Calculated properties

compound, space group, case, method, remark, result
In2EuP2, P63/mmc, "(0001) slab, top layer In, then P", r2SCAN+rVV10, -, γ_surf 1.12 J/m2
Ba0.875Sr0.125Cu2O2, I41/amd, random solid solution, DFT-r2SCAN, -, ΔEf -1.50 eV atom⁻¹
AlHf4Si4, C2/m, "(010) slab, top layer AlHf4Si4, then AlHf4Si4", DFT-r2SCAN, -, direction-averaged surface stress (tensile positive) 2.5 N/m
InPd5Se, P4/mmm, "(100) slab, top layer a half-occupied layer of Pd2In, then Pd3Se", DFT-r2SCAN, -, γ_surf 1.13 J/m2
Cu2YO4, C2/c, "(110) slab, top layer a half-occupied layer of Cu, then YO", DFT-r2SCAN, -, work function 5.05 eV
Bi2Ag4O5, Pnna, "(001) slab, top layer Bi2O2, then Ag (out of AgO), O (out of AgO) and 2 O", DFT-r2SCAN, -, direction-averaged surface stress (tensile positive) 0.3 N/m
TiSi2-type Al2Ru, -, "(001) slab, top layer Al2Ru, then Al2Ru", DFT-r2SCAN, -, direction-averaged surface stress (tensile positive) 4.1 N/m
Zn5La, P6/mmm, "(10-11) slab, top layer LaZn2, then Zn and, on the other side, top layer Zn, then Zn and Zn", DFT-r2SCAN, -, surface energy γ̄ (mean of top and bottom surfaces) 1.21 J/m2; average tensile surface stress (τ11 + τ22)/2 1.4 N/m
LiSbAt4, C2/m, -, r2SCAN+rVV10, -, ΔE_hull 7 meV atom⁻¹; D_calc 6.92 g/cm^3; formation enthalpy with spin-orbit coupling -0.438 eV atom⁻¹
CaAu5, F-43m, "(100) surface, ending in half a plane of Au over 2 Au", DFT-r2SCAN, -, direction-averaged surface stress (tensile positive) 1.3 N/m
tetragonal WCaO4, -, "(112) slab, top layer O, then O", DFT-r2SCAN, -, outward displacement of the outermost O atoms relative to the slab centre -0.04 Å
Na3GeTe3, P21/c, "(010) slab, top layer Na, then Te, from the bulk band edges", DFT-HSE06, -, electron affinity (EA) 2.47 eV
hcp Sc, P63/mmc, "(10-11) slab, top layer Sc, then Sc", DFT-r2SCAN, -, direction-averaged surface stress (tensile positive) 0.4 N/m
weberite-type AlZnAg2F7, -, "(011) slab, top layer 2 F, then F, from the bulk band edges", DFT-r2SCAN, -, VBM depth below vacuum 7.29 eV
Co1.5Cu0.5MnSn, Fm-3m, random solid solution, DFT-r2SCAN, -, mean absolute spin magnetic moment within Co atomic spheres 1.34 μ_B; mean absolute spin magnetic moment within Mn atomic spheres 3.60 μ_B
WSr3O6, R-3, "nitrogen at the oxygen position, 18f site at (0.03, 0.17, 0.9)", r2SCAN with HSE06 band edges, further charges may be stable, zero-phonon line for electron capture in charge state 0 2.91 eV; lattice relaxation energy for electron capture by the 0 charge state 1.32 eV; mean energy of the phonons coupled to electron capture by a center of charge 0 54 meV; lower limit on the Huang–Rhys factor for electron capture by a center of charge 0 24.3; classical barrier height Eb for radiationless electron capture at defect charge 0 0.48 eV; photoluminescence peak energy for radiative recombination of a conduction-band electron with the defect in charge state 0 1.59 eV
scheelite-type LaAsO4, -, "silicon at the arsenic position, under the most favorable growth conditions for the defect", r2SCAN with HSE06 band edges, -, defect formation energy E^f for a mid-gap Fermi level 0.06 eV
ZnGaInO4, P2/m, "silicon–vacancy defect pair (Si_Ga–V_Zn), atomically ordered alloy", DFT-r2SCAN, -, metastable trap level Et − Ev (+/0) -0.20 eV; metastable trap level Et − Ev (0/-) 0.16 eV
NdPt5, P6/mmm, "(10-10) surface, ending in half a plane of Pt over NdPt", DFT-r2SCAN, -, work function 4.37 eV
Cd4MgTe5, I-4m2, "indium at the cadmium position, Wyck. 4e, frac. coords [0, 0, 0.2]", DD-RSH-CAM, further charges may be stable, trap level Et − Ev (+/-) 2.18 eV; trap depth Ec − Et (+/-) 0.13 eV
ScOCl, Pmmn, chlorine vacancy, DFT-HSE06, further charges may be stable, trap level Et − Ev (+/0) 4.75 eV; trap depth Ec − Et (+/0) 1.25 eV
SrCu2Sn2, C2/m, "(100) surface, ending in half a plane of Sr over Sn", DFT-r2SCAN, -, direction-averaged surface stress (tensile positive) -0.2 N/m
Zn12Pt7, Pbam, "(110) slab, top layer Zn, then Pt, a half-occupied layer of Zn, Pt, Zn, Pt, Zn, a half-occupied layer of Zn, PtZn2 and Zn", DFT-r2SCAN, -, outward displacement of the outermost Zn atoms relative to the slab centre -0.24 Å
chalcopyrite-type ZnSiP2, -, lithium at the zinc position, DD-RSH-CAM, -, trap level Et − Ev (0/-) 0.04 eV; trap depth Ec − Et (0/-) 1.99 eV
polar orthorhombic HfO2, Pca21, "tungsten hopping between interstitial positions, net charge +6", DFT-r2SCAN, -, migration barrier Em in the [0 0 1] direction 2.56 eV; (0 1 0) in-plane migration barrier (upper bound) 2.71 eV; upper bound to the energy barrier for migration in three dimensions 3.10 eV
Al2FeZr6, P-62m, "(10-10) slab, top layer Zr, then Al", DFT-r2SCAN, -, γ_surf 1.76 J/m2
Rb2CsSiF7, P4/mbm, "(100) slab, top layer Rb, then F, from the bulk band edges", DFT-r2SCAN, -, VBM depth below vacuum 5.95 eV
Ni0.25Mn0.75O, Fm-3m, random solid solution, r2SCAN+U, -, enthalpy of mixing 9.1 meV atom⁻¹; Ω (regular solution model) 0.097 eV per shared site; D_calc 5.69 g/cm^3; volume in excess of the Vegard's law prediction 0.0 %
ZrO2, P42/nmc, V on Zr's site, DFT-HSE06, -, full width at half maximum of the emission band at 300 K for electron capture at charge 0 0.79 eV
β-Si3N4, -, aluminum–oxygen defect pair (Al_Si–O_i), DFT-HSE06, -, binding energy of the complex for Al_Si^{0} + O_i^{+} -> (Al_Si-O_i)^{+} (positive means attraction) 0.50 eV; binding energy of the complex for Al_Si^{0} + O_i^{0} -> (Al_Si-O_i)^{0} (positive means attraction) 0.52 eV; binding energy of the complex for Al_Si^{-} + O_i^{0} -> (Al_Si-O_i)^{-} (positive means attraction) 0.40 eV
SnGaMn, I4/mmm, "(110) slab, top layer GaSn, then Mn", DFT-r2SCAN, -, work function 4.14 eV
SnZnMgF6, P312, "(10-10) slab, top layer a half-occupied layer of SnF2, then Zn, from the bulk band edges", DFT-HSE06, -, VBM depth below vacuum 6.78 eV